DFT results

CaMgSe2 (space group Cmcm), on the lattice of CaMgS2
functional: HSE06
theoretical energy gap: 3.22 eV

copper aluminium disulphide (CuAlS2) (space group P3m1, trigonal)
functional: HSE12
theoretical energy gap: 2.74 eV
experimental value: CuAlS2 (chalcopyrite, I-42d): band gap 3.5 eV (direct)

AgRu (space group Pm-3m, cubic)
functional: HSE06
theoretical energy gap: 0.00 eV

Zn4As2IBr (space group I-4, tetragonal)
functional: r2SCAN+D3(BJ)
theoretical energy gap: 1.76 eV

Ga2ZnCuSr (space group I-4m2, tetragonal)
functional: vdW-DF-cx
theoretical energy gap: 0.00 eV

Zn3BaSi (space group R3m, rhombohedral), using the BaAu3Si cell parameters
functional: HSE06
theoretical energy gap: 0.00 eV

CsKPdH2 (space group R3m), on the lattice of CsRbPdH2
functional: AM05
theoretical energy gap: 2.21 eV

PdV5 (space group Cmmm, orthorhombic)
functional: optB86b-vdW
theoretical energy gap: 0.00 eV

Au2ScZr (space group P4mm, tetragonal)
functional: HSE06
theoretical energy gap: 0.00 eV

AuLi (space group P213), on the lattice of AuZn
functional: WC
theoretical energy gap: 0.00 eV

chalcopyrite zinc silicon nitride, biaxially strained by +1% in the (110) plane
functional: HSE06
theoretical energy gap: 4.59 eV

PbHgF6 (space group R-3, rhombohedral)
functional: DD-r2SCANH
theoretical energy gap: 5.16 eV

Sn2LaBaO6 (space group Fm-3m, cubic)
functional: HSE06
theoretical energy gap: 0.00 eV

Bi2SSe2 (space group R-3m, rhombohedral)
functional: DD-RSH-CAM
theoretical energy gap: 0.76 eV

SnIn3Ge2Sb3 (space group R3, rhombohedral)
functional: PBEsol
theoretical energy gap: 0.00 eV

Cd2ScBiO6 (space group R3)
functional: MS1
theoretical energy gap: 1.61 eV